Simulation summary

c-Si, substitutional Au paired with substitutional C, charge 0, spin 1/2, about Cs symmetry, nucleus: Si with 3 Si at 2.35 Å and 1 Au at 2.52 Å, with the most spin / DD-PBE0 on HSE06 geometries / net spin on the atom (in its Voronoi cell) 0.252 electrons